Simulation summary

HSE06 (partly with r²SCAN force constants) + T-matrix and Boltzmann transport gives an aluminum-on-magnesium substitution in cubic magnesium monoxide (MgO) [Fm-3m] (charge state +1, free-carrier scattering neglected, defect concentration 1 × 10²⁰ cm⁻³) (remark: the same calculation in r2SCAN missed its lab check on dopants that give free carriers; the defect's scattering is probably a little low) a lattice thermal conductivity at 300 K (free paths limited by boundaries to 20 nm) of 18.4 W/(m K), a lattice thermal conductivity at 300 K (free paths limited by boundaries to 100 nm) of 30.1 W/(m K) and a lattice thermal conductivity at 300 K (free paths limited by boundaries to 1000 nm) of 41.2 W/(m K).

B3LYP-D4/C-PCM predicts that the second transition state in the aqueous oxidation of the Si-Si bond of Si(SiH3)(OH)F-SiH3 (a cluster model of silicon) by HO2⁻ (3 further explicit waters, etchant at 1 mol/L, multistep oxidation; at this point: Si-O forms, Si-Si breaks and O-O breaks) has a Si-Si distance (bond to the leaving group) of 2.461 Å and a magnitude of the imaginary frequency of 340 cm-1.

rev-vdW-DF2 gives the reaction Ru(Me-amd)2(CO)2* + H* → Ru(Me-amd)(CO)2* + HMe-amd* on Ru/Si-terminated CsCl-type RuSi(110) (HMe-amd: N,N'-dimethylacetamidine, Me-amd: N,N'-dimethylacetamidinate) (remark: the saddle is only one stage's, and another may be higher; DFT didn't follow the whole path) a Ru-N distance in the transition state (breaking bond) of 2.09 Å, a N-H distance in the transition state (forming bond) of 1.57 Å, a magnitude of the transition state's imaginary frequency (rigid slab) of 753 cm-1, a net Bader charge on the adsorbate in the transition state of 0.24 e and a zero-point correction to the forward barrier of 0.01 eV.

optB88-vdW//rev-vdW-DF2 predicts that splitting of chemisorbed SiBr3Cl into adsorbed SiBr3 and a chlorine adatom on Si-terminated TaSi2(10-12) (remark: the same calculation in rev-vdW-DF2 missed its lab check; only an estimate, as no saddle converged) has an activation barrier from the adsorbed reactant of 0.69 eV and an energy of the transition state relative to the gas-phase reactant of 0.06 eV.